Calculated properties

Calculations on the bond scission of adsorbed CH3CH2CH2CH that gives CH3CH2CH2C* and H* on ruthenium (0001) with harmonic transition-state theory on optB88-vdW//rev-vdW-DF2 (remark: the same calculation in rev-vdW-DF2 missed its lab check on barriers) yield a log10 of the forward rate constant in s⁻¹ (200 °C) of 13.0, a log10 of the forward rate constant in s⁻¹ (300 °C) of 13.1, a log10 of the forward rate constant in s⁻¹ (400 °C) of 13.1 and a log10 of the backward rate constant in s⁻¹ (300 °C, per site at unit coverages) of 6.1.
Calculations on the bond scission of adsorbed SiH2Cl2 that gives SiH2Cl* and Cl* on molybdenum (110) with harmonic transition-state theory on optB88-vdW//rev-vdW-DF2 (remark: the same calculation in rev-vdW-DF2 missed its lab check on barriers; it probably has a faster way to split) yield a log10 of the forward rate constant in s⁻¹ (200 °C) of 12.6, a log10 of the forward rate constant in s⁻¹ (300 °C) of 12.6, a log10 of the forward rate constant in s⁻¹ (400 °C) of 12.6, a log10 of the backward rate constant in s⁻¹ (300 °C, per site at unit coverages) of 3.9 and a log10 of the reaction probability per collision from the gas (300 °C) of 0.0.